First-principles data

PtCu2Zn (P4/mmm), (212) surface / r²SCAN+rVV10 / surface energy 2.03 J/m2
CsTl<sub>3</sub>F<sub>4</sub>(001) surface (Pm, monoclinic) / r²SCAN+rVV10 / surface energy 0.28 J/m2
MoAlSi(0001) surface (P3<sub>2</sub>12, trigonal) / DFT-r2SCAN / surface energy 2.21 J/m2
Ta<sub>5</sub>CN<sub>4</sub>(20-23) surface (P-6m2, hexagonal) / DFT-r2SCAN / surface energy 3.00 J/m2